When Ag2SiP2 (I-42d, no. 122) (temperature: 300) is calculated with Boltzmann equation in the hybrid HSE06, the HSE06-BTE ⟨κl⟩ at 300 K is 1.17 W m⁻¹ K⁻¹, the lattice thermal conductivity along the least conductive direction at 300 K (BTE, HSE06) is 1.07 W m⁻¹ K⁻¹, the anisotropy factor κ_lat(max)/κ_lat(min) at T = 300 K from the BTE with the HSE06 hybrid functional is 1.13, the mean relative phonon linewidth at 300 K (BTE, HSE06) is 5.76 % and the coherence fraction κC/κL at 300 K (HSE06, BTE) is 11.76 %.

We ran DFT-r2SCAN on the (201) surface of VAl (P4/mmm) and found that its specific surface energy is 1.85 J m-2.

We ran DFT-r2SCAN on Zr3IrN (Cmcm) and found that its ρ is 9.41 g/cm³, its formation energy ΔEcp relative to the most competing phases is -16 meV atom⁻¹, its cohesive energy is 7.07 eV atom⁻¹ and its density of states at the Fermi level is 0.50 per eV per atom.

We ran DFT-r2SCAN on AgScO2 (P63/mmc) and found that its E_f is -2.51 eV atom⁻¹.

We ran DFT-r2SCAN on the CsO3 (11-1) surface (P21/c, no. 14) and found that its specific surface energy is 0.13 J m-2.

We ran DFT-r2SCAN on NbMo3 (Immm, no. 71) and found that its calculated band-gap energy is 0.00 eV.

We ran DFT-PBEsol on kesterite Cu2ZnSiTe4 (temperature: 300, grain: 50) and found that its κL in the highest-conductivity direction (BTE, PBEsol, 300 K) is 9.23 W m⁻¹ K⁻¹, its average lattice thermal conductivity of the isotopically pure crystal at 300 K (BTE, PBEsol) is 9.07 W m⁻¹ K⁻¹, its four-phonon scattering fraction for heat-carrying phonons at 300 K (BTE, PBEsol) is 16.6 %, its phonon mean free path at 50% cumulative lattice thermal conductivity at 300 K (BTE, PBEsol) is 145.8 nm, its a-axis lattice thermal conductivity at 300 K (BTE, PBEsol) is 9.23 W m⁻¹ K⁻¹ and its PBEsol phonon thermal conductivity in the b direction at 300 K from Boltzmann transport theory is 9.23 W m⁻¹ K⁻¹.

We ran DFT-HSE06 on GaAlAsP (R3m, no. 160) (temperature: 300, grain: 20) and found that its lattice thermal conductivity along the c axis at 300 K (BTE, HSE06) is 40.05 W m⁻¹ K⁻¹.

When the MgCdZn2S4 (110) surface (I-42m, no. 121) is calculated with DFT-r2SCAN, the specific surface energy is 0.55 J m-2.

When CrCoGe (P63/mmc, no. 194) is calculated with r2SCAN+DMFT at 600 K with a fixed double counting, paramagnetic, with an assumed rate for phonons, the DMFT resistivity at 600 K is 124 micro-ohm cm and the DFT+DMFT thermopower S(600 K) is 6.8 uV/K.

We ran r2SCAN+rVV10 on CuHg2InSe4 (I-42m) and found that its G is 17 GPa and its modulus of elasticity is 46 GPa.

When the MnV2O5 (100) surface (Cmcm, no. 63) is calculated with DFT-r2SCAN, the specific surface energy is 1.01 J m-2.

When Hg5OS4 (I-4m2, no. 119) is calculated with DFT-HSE06, the calculated band-gap energy is 0.00 eV.

When Mg2SeS (R-3m, no. 166) (temperature: 300) is calculated with Boltzmann equation in the hybrid HSE06, the orientation-averaged phonon thermal conductivity at 300 K calculated with the HSE06 hybrid functional is 5.1 W m⁻¹ K⁻¹, the lattice thermal conductivity along the least conductive direction at 300 K (BTE, HSE06) is 5.10 W m⁻¹ K⁻¹, the anisotropy factor κ_lat(max)/κ_lat(min) at T = 300 K from the BTE with the HSE06 hybrid functional is 1.00, the mode-averaged phonon linewidth normalized by frequency at 300 K with the HSE06 hybrid functional is 2.5 % and the coherence fraction κC/κL at 300 K (HSE06, BTE) is 4.18 %.

We ran DFT-HSE06 on Pb2PtO4 (P42/mbc, no. 135) and found that its net magnetic moment μ is 0.00 μB/atom.

When the TiRhAs (210) surface (Pnma, no. 62) is calculated with DFT-PBEsol, the specific surface energy is 1.64 J m-2.